When O on C's site next to Ti on Si's site in 4H-SiC in P63mc (4H polytype, charge -1, spin 1/2, on the hexagonal site of C and the quasi-cubic site of Si, about Cs symmetry) is calculated with DD-PBE0 on HSE06 geometries, the N↑ − N↓ summed over all C atoms is 0.10 electrons, the N↑ − N↓ summed over all O atoms is 0.00 electrons, the N↑ − N↓ summed over all Si atoms is 0.11 electrons and the N↑ − N↓ summed over all Ti atoms is 0.79 electrons. We ran DD-PBE0 on HSE06 geometries on the Tc_C defect in cubic diamond (C) (q = 0, S = 1/2, near-D2d symmetry) and found that its N↑ − N↓ summed over all C atoms is 0.23 electrons and its N↑ − N↓ summed over all Tc atoms is 0.77 electrons.